compound & space group & functional & remark & energy of mixing from Ni4GeSi3 and Co4GeSi3 in the Amm2 structure [meV/atom] \\
\hline
CoNi$_3$GeSi$_3$ & Imm2 & MACE-MPA-0 (machine-learned potential) & doubtful: the cell and its end members may not have kept one structure & -11.74 \\